{"formula": "a free-standing (210) film of 8 cation layers cut from antipolar orthorhombic (Pbca) ZrO2", "case": "indexed on a 10.1 × 5.3 × 5.1 Å cell, with 3 H2O taken up on each face per 74 Å² cell", "xc": "one-shot HSE06 on r²SCAN+rVV10 orbitals and geometries", "remark": "this method missed its lab check; sensitive to the arrangement of H; the k-mesh can miss a band edge", "IP (bulk VBM, average of both sides) [eV]": 7.36}
{"formula": "freestanding Hf0.5Zr0.5O2 membrane with (100) faces and 12 cation layers, derived from the tetragonal P42/nmc polymorph", "case": "indices defined for lattice constants 3.6, 3.6, 5.2 Å, hafnium and zirconium occupying alternate planes, nothing adsorbed", "xc": "one-shot HSE06 on r²SCAN+rVV10 orbitals and geometries", "remark": "this method missed its lab check; the k-mesh can miss a band edge", "IP (bulk VBM, average of both sides) [eV]": 6.95}
{"formula": "unsupported (0001) nanosheet of 7 cation layers taken from the wurtzite polymorph of AlN (P6_3mc)", "case": "2×2 supercell, 3 OH⁻ added on the face P points toward and 3 H⁺ on the opposite face, 1 substitutional Ga_Al per 33 Å² in the outermost cation layer of the face P points toward", "xc": "one-shot HSE06 on r²SCAN+rVV10 orbitals and geometries", "remark": "not checked against measurements; sensitive to the arrangement of H; the k-mesh can miss a band edge", "ionization potential E_vac − E_VBM at the positively polarized surface [eV]": 5.90, "ionization energy of the negative polar surface [eV]": 4.01, "electron affinity of the positive polar surface [eV]": 2.71, "electron affinity (negative polarization face) [eV]": 0.82, "calculated energy gap (counting any surface states) [eV]": 3.19}
{"formula": "a free-standing (100) film of 6 cation layers cut from polar orthorhombic (Pca21) Hf0.5Zr0.5O2", "case": "polar axis c, Hf and Zr in alternate planes, 1×2 cell, bare, doped with 2 Lu for Hf and 1 O vacancy per 51 Å² cell, dopants in the middle layers", "xc": "one-shot HSE06 on r²SCAN+rVV10 orbitals and geometries", "remark": "not checked against measurements; the k-mesh can miss a band edge; 4f levels left out", "ionisation potential at the surface with the higher vacuum level before doping [eV]": 8.23, "ionisation energy at the face with the lower vacuum level before doping [eV]": 8.42, "EA of the face with the higher vacuum level before doping [eV]": 2.95, "electron affinity at the face with the lower vacuum level before doping [eV]": 3.14, "calculated energy gap (counting any surface states) [eV]": 5.28}